compound	symmetry	case	functional	remark	surface energy [J/m2]
Pt-Au-Sn compound Pt$_4$AuSn	No. 11	(001) surface, 6.9 Å slab	SevenNet-l3i5 (machine-learned potential)	-	0.81
Sr-Zn-Bi compound Sr$_6$ZnBi$_2$	No. 189	(10-10) surface, 7.6 Å slab	BEEF-vdW	doubtful: it includes the strain energy of another functional's geometry	0.42
Ti4AgZn	P4/mmm	(110) surface, 6.2 Å film	DFT-r2SCAN	-	2.09
MoCr4	I4/m	(100) surface, 6.5 Å film	DFT-r2SCAN	-	3.48
InGaP2	P3m1	(11-20) surface, 8.0 Å film	DFT-PBEsol	-	0.61
Sr-Pt-In compound Sr$_2$Pt$_2$In	No. 15	(010) surface, 8.9 Å slab	PET-OMat-S (machine-learned potential)	-	0.78
cesium lead bromide Cs$_2$PbBr$_4$	No. 12	(100) surface, 12.5 Å slab	DFT-HSE06	-	0.11
hafnium molybdenum nitride HfMoN$_2$	No. 62	(100) surface, 8.1 Å slab	PET-OMat-S (machine-learned potential)	doubtful: the cell's symmetry or starting geometry may have kept it from a lower structure	2.73
ZrNb2CN2	P-3m1	(10-10) surface, 8.2 Å film	r2SCAN+SOC	doubtful: it includes the strain energy of another functional's geometry	2.37
silver cadmium indium sulfide AgCdInS$_3$	No. 8	(010) surface, 6.1 Å slab	r2SCAN+D3(BJ)+SOC	doubtful: it includes the strain energy of another functional's geometry	0.59
Ba1 O6 Pd1 Sb1	No. 149	(11-20) surface, 10.5 Å slab	mBEEF	doubtful: it includes the strain energy of another functional's geometry	1.01
Sc-Ir-Ni compound Sc$_5$IrNi$_4$	No. 123	(110) surface, 6.6 Å slab	vdW-DF2	doubtful: it includes the strain energy of another functional's geometry	1.19
manganese aluminum silicide Mn$_2$Al$_3$Si$_2$	No. 8	(010) surface, 4.5 Å slab	SevenNet-0 (machine-learned potential)	doubtful: the cells may differ in a second way, such as a distortion that only some of them made, so their differences needn't come from the stated change	1.45
Mn-Al compound MnAl$_5$	No. 182	(10-10) surface, 12.4 Å slab	DFT (LDA)	doubtful: it includes the strain energy of another functional's geometry	1.70
Cd2 S3 Se2 Zn3	No. 44	(100) surface, 7.9 Å slab	HSEsol+SOC	doubtful: it includes the strain energy of another functional's geometry	0.44
Cl1 H1 O1 Sr1	No. 186	(11-20) surface, 8.2 Å slab	SevenNet-0 (machine-learned potential)	-	0.41